Formula; Case; Functional; Remark; Ru 3d5/2 binding energy (referenced to the Fermi level, calibrated to one measured line) [eV]; E_B(Ru 3d5/2) − E_B(substrate Ru 3d5/2) [eV]
Ru(0001) surface with a monolayer of hydrogen adsorbed at fcc hollow sites; "surface Ru atom (bonded to 2 H and 9 Ru; level with the adsorbate-free surface's top heavy atom; one of 3 alike) beside reacted Hf(NEtMe)4 (turned into C12H33HfN4 (with H from the slab, with no bond to the surface)), coverage = 0.63/nm2"; RPBE ΔSCF on r²SCAN+rVV10 geometries; "its lab check passed, but had no case like this; other products may be lower"; 279.73; -0.26